Calculated properties

Within r2SCAN meta-GGA, a Zn atom (bonded to 4 O; 2.65 Å from the defect) at interstitial H (charge +1; as a hydroxyl; nearest metals Ga at 2.4 Å, In at 2.6 Å, Zn at 2.7 Å, Zn at 2.7 Å and Ga at 2.9 Å) in amorphous InGaZnO$_4$ cooled from the melt at 3 K/ps (remark: not checked against measurements; a learned potential made the glass; without the cell's charged background, about 0.2 eV higher per unit of positive charge; with the core hole its sign may differ) is found to have a Zn 1s XPS binding energy shift (initial-state approximation) referenced to the mean of all Zn sites in the defect-free film of -0.42 eV and an initial-state zinc 1s core-electron binding energy minus that of the same atom without the defect of -0.11 eV.